Calculated properties

Crystal; Case; Method; Remark; log10 of the forward rate constant in s⁻¹ at 200 °C; log10 of the forward rate constant in s⁻¹ at 300 °C; log10 of the forward rate constant in s⁻¹ at 400 °C
cleavage of one Mo–(CH3)3CN bond in adsorbed Mo((CH3)3CN)2(N(CH3)2)2 to give Mo((CH3)3CN)(N(CH3)2)2* + (CH3)3CN* on the Mo(110) slab precovered by 5.7 CH3 species per nm²; in-plane cell area 1.75 nm²; harmonic transition-state theory on RPBE//rev-vdW-DF2; "getting through the layer probably has a higher barrier; may be too fast, as any rise to the separated fragments isn't counted; the reactant is unbound in this method, so this means little"; -41.4; -33.2; -27.3
RhCl(CO)2* → RhCl(CO)* + CO* on NH-precovered Rh(211) (7.5 NH/nm²); in-plane cell area 1.07 nm²; harmonic transition-state theory on r²SCAN+rVV10//rev-vdW-DF2; "the same calculation in rev-vdW-DF2 missed its lab check on clean surfaces' barriers; the layer rearranges into a higher form than its reference, and a lower one may exist; an adsorbed state may be short-lived; the slab's lower magnetic state isn't used; may be too fast, as any rise to the separated fragments isn't counted"; 11.9; 12.1; 12.2